DFT results

Q: What does DFT (PBEsol) give for cubic ErPdAs (#216) (remark: without LO-TO splitting)?
A: The ω_max(Γ) is 154 cm-1.

Q: What does r²SCAN+D3(BJ) give for triclinic C4H5N3Se (#2) (at 4.5 GPa) (remark: doubtful; without LO-TO splitting)?
A: The ω_max(Γ) is 3255 cm-1.

Task: estimate the HSE06 hybrid DFT result for tetragonal PdAuGa2 (#123) (remark: without LO-TO splitting).
Answer: ω_max(Γ) 181 cm-1

Task: estimate the EAM (force field) result for tetragonal Fe5Pt4Ni4 (#87) (remark: without LO-TO splitting).
Answer: ω_max(Γ) 271 cm-1

Task: estimate the SevenNet-0 (machine-learned potential) result for orthorhombic Mn5Rh (#38) (remark: without LO-TO splitting).
Answer: ω_max(Γ) 321 cm-1

Q: What does PET-OMat-S (machine-learned potential) give for orthorhombic IrPtNiSi3 (#25) (remark: without LO-TO splitting)?
A: The ω_max(Γ) is 431 cm-1.

Q: What does DFT (PBEsol) give for orthorhombic Pd6AuCu2Sn3 (#47) (-2.25% (010) biaxial strain, out-of-plane dimension fixed) (remark: without LO-TO splitting)?
A: The ω_max(Γ) is 229 cm-1.

Q: What does HSE06 hybrid DFT give for hexagonal Ni2PdCuIn2 (#187) (remark: without LO-TO splitting)?
A: The ω_max(Γ) is 236 cm-1.